{"compound": "dhcp aluminum", "system": "+2% (0001) biaxial strain", "method": "CHGNet 0.3.0 (machine-learned potential)", "strain energy Es [meV per atom]": 1.349, "average in-plane stress (tensile positive) [GPa]": 0.686}
{"compound": "ordered InP0.2As0.8", "space_group": "I-4m2", "system": "+3% strain along [110], no Poisson relaxation", "method": "LDA", "strain energy Es [meV per atom]": 6.411, "uniaxial stress (+ tensile, − compressive) [GPa]": 2.510}
{"compound": "ordered InTe0.5Se0.25S0.25", "space_group": "P3m1", "system": "-3% (0001) biaxial strain", "method": "LDA", "strain energy Es [meV per atom]": 13.42, "average in-plane stress (tensile positive) [GPa]": -2.489}
{"compound": "delta′-dititanium nitride", "system": "-0.75% (001) biaxial strain", "method": "GFN1-xTB (tight binding)", "strain energy Es [meV per atom]": 0.780, "average in-plane stress (tensile positive) [GPa]": -1.685}
{"compound": "boron nitride (BN)", "space_group": "P-6m2", "system": "+2% (0001) biaxial strain", "method": "r²SCAN+rVV10", "strain energy Es [meV per atom]": 23.23, "average in-plane stress (tensile positive) [GPa]": 20.73}
{"compound": "ordered Mg0.5Zn0.5Cl2", "space_group": "P-4m2", "system": "-2% uniaxial deformation along [110]", "method": "r²SCAN+D3(BJ)", "strain energy Es [meV per atom]": 0.421, "uniaxial stress (+ tensile, − compressive) [GPa]": -0.248}
{"compound": "NbRuSr2O6", "space_group": "P4/mmm", "system": "+1.6% (110) biaxial strain, out-of-plane dimension fixed", "method": "SevenNet-0 (machine-learned potential)", "strain energy Es [meV per atom]": 7.147, "average in-plane stress (tensile positive) [GPa]": 5.232}
{"compound": "MgSnCd2O4", "space_group": "Pmm2", "system": "-1.6% (001) biaxial strain", "method": "PET-MAD-S 1.6 (machine-learned potential)", "strain energy Es [meV per atom]": 2.902, "average in-plane stress (tensile positive) [GPa]": -1.875}
{"compound": "GeSi2O6", "space_group": "C222", "system": "-3% biaxial strain in the (001) plane", "method": "rigid-ion Morse (force field)", "strain energy Es [meV per atom]": 11.27, "average in-plane stress (tensile positive) [GPa]": -4.083}
{"compound": "TiSi3O8", "space_group": "R3m", "system": "-3% uniaxial deformation along [1-100]", "method": "PET-OMat-S (machine-learned potential)", "strain energy Es [meV per atom]": -9.111, "uniaxial stress (+ tensile, − compressive) [GPa]": -0.387}
{"compound": "InCdAgSb2", "space_group": "Cmc21", "system": "+2% (001) biaxial strain", "method": "PET-MAD-S 1.6 (machine-learned potential)", "remark": "doubtful: it relaxed to a cell whose proportions differ from the given one's by over 8%", "strain energy Es [meV per atom]": 4.945, "average in-plane stress (tensile positive) [GPa]": 1.412}
{"compound": "ordered Mg0.25Cd0.25Zn0.5O", "space_group": "P3m1", "system": "-2% uniaxial deformation along [1-100]", "method": "CHGNet 0.3.0 (machine-learned potential)", "strain energy Es [meV per atom]": 1.328, "uniaxial stress (+ tensile, − compressive) [GPa]": -1.440}
{"compound": "SnGe3Si2N8", "space_group": "Imm2", "system": "+1% biaxial strain in the (001) plane", "method": "PET-OMat-S (machine-learned potential)", "strain energy Es [meV per atom]": 2.340, "average in-plane stress (tensile positive) [GPa]": 3.590}
{"compound": "SnSi2O6", "space_group": "C2", "system": "-2.4% biaxial strain in the (001) plane, other dimensions held", "method": "SevenNet-0+D3(BJ) (machine-learned potential)", "strain energy Es [meV per atom]": 3.856, "average in-plane stress (tensile positive) [GPa]": -1.938}
{"compound": "SnSi2Ge3", "space_group": "P3m1", "system": "+2% biaxial strain in the (0001) plane", "method": "PET-OMAD-S (machine-learned potential)", "strain energy Es [meV per atom]": 7.445, "average in-plane stress (tensile positive) [GPa]": 2.468}
{"compound": "alpha-tungsten", "system": "+1% (001) biaxial strain", "method": "spline MEAM (force field)", "strain energy Es [meV per atom]": 5.564, "average in-plane stress (tensile positive) [GPa]": 5.396}
{"compound": "β-quartz silica", "system": "+0.5% uniaxial deformation along [1-100]", "method": "PBE", "strain energy Es [meV per atom]": 0.129, "uniaxial stress (+ tensile, − compressive) [GPa]": 0.624}
{"compound": "In3GaN4", "space_group": "Pm", "system": "+1.5% biaxial strain in the (001) plane", "method": "PBE", "strain energy Es [meV per atom]": 4.549, "average in-plane stress (tensile positive) [GPa]": 3.335}
{"compound": "ordered CdSe0.5S0.5", "space_group": "P-4m2", "system": "+0.75% (001) biaxial strain", "method": "Stillinger-Weber (force field)", "strain energy Es [meV per atom]": 0.959, "average in-plane stress (tensile positive) [GPa]": 0.772}
{"compound": "Cu9NiPt2", "space_group": "P4/mmm", "system": "-2% (110) biaxial strain", "method": "EAM (force field)", "strain energy Es [meV per atom]": 8.429, "average in-plane stress (tensile positive) [GPa]": -5.933}
{"compound": "cadmium oxide (CdO)", "space_group": "F-43m", "system": "+2% (110) biaxial strain", "method": "PBE", "strain energy Es [meV per atom]": 4.713, "average in-plane stress (tensile positive) [GPa]": 2.332}
{"compound": "RuCo2O4", "space_group": "Imma", "system": "-2% uniaxial deformation along [010]", "method": "CHGNet 0.3.0 (machine-learned potential)", "strain energy Es [meV per atom]": 1.222, "uniaxial stress (+ tensile, − compressive) [GPa]": -1.739}
{"compound": "Al2NP", "space_group": "R3m", "system": "+1% strain along [1-100], no Poisson relaxation", "method": "r2SCAN", "strain energy Es [meV per atom]": 0.932, "uniaxial stress (+ tensile, − compressive) [GPa]": 2.114}
{"compound": "Ni3PdSiGe3", "space_group": "Pm", "system": "+3.38% shear deformation between [001] and [010]", "method": "PET-OMat-S (machine-learned potential)", "strain energy Es [meV per atom]": 3.307, "shear stress [GPa]": 2.219}
{"compound": "AlY2Si2", "space_group": "Immm", "system": "+0.75% (001) biaxial strain", "method": "PET-OMat-S (machine-learned potential)", "strain energy Es [meV per atom]": 1.161, "average in-plane stress (tensile positive) [GPa]": 1.245}
{"compound": "Fe3MoSr4O12", "space_group": "P4/mmm", "system": "+3% strain along [100], no Poisson relaxation", "method": "PBEsol", "remark": "doubtful", "strain energy Es [meV per atom]": 7.625}
{"compound": "Si6C", "space_group": "R3m", "system": "-0.75% uniaxial strain along [11-20]", "method": "Tersoff (force field)", "strain energy Es [meV per atom]": 0.530, "uniaxial stress (+ tensile, − compressive) [GPa]": -1.342}
{"compound": "w-aluminum nitride", "system": "+2% uniaxial deformation along [11-20]", "method": "PET-MAD-S 1.6 (machine-learned potential)", "strain energy Es [meV per atom]": 4.184, "uniaxial stress (+ tensile, − compressive) [GPa]": 6.315}
{"compound": "ordered Ga1.5Al0.5O3", "space_group": "Cm", "system": "-2.4% (100) biaxial strain", "method": "PBE", "strain energy Es [meV per atom]": 9.868, "average in-plane stress (tensile positive) [GPa]": -6.136}
{"compound": "A15 trivanadium silicide", "system": "+1.5% (001) biaxial strain", "method": "r2SCAN", "strain energy Es [meV per atom]": 2.906, "average in-plane stress (tensile positive) [GPa]": 3.771}
{"compound": "CuRb3O2", "space_group": "P21/c", "system": "+4.5% shear deformation between [100] and [010]", "method": "PBEsol", "strain energy Es [meV per atom]": 1.606, "shear stress [GPa]": 0.484}
{"compound": "ordered MoS1.5Te0.5", "space_group": "P3m1", "system": "+1.5% uniaxial deformation along [0001]", "method": "PBE+D3(BJ)", "strain energy Es [meV per atom]": 0.653, "uniaxial stress (+ tensile, − compressive) [GPa]": 0.924}